First-principles data

Within r2SCAN meta-GGA, La substituting for Y in Y2PdGa7 (C222) (1 in 6) is found to have a lattice constant a of 5.938 Å, a lattice constant b of 5.953 Å, a lattice constant c of 10.64 Å, a mean distance from the doped site to its 16 nearest neighbours of 3.319 Å and a change in volume per atom of 1.286 %.
tetragonal Ge3Ni2Ta (P4/mmm) was studied in r2SCAN meta-GGA, where its lattice constant a equals 2.974 Å, its lattice constant c equals 9.492 Å, its density equals 10.21 g/cm³, its mean distance to the nearest neighbour equals 2.562 Å and its mean distance from Ge to its 4 nearest neighbours equals 2.530 Å.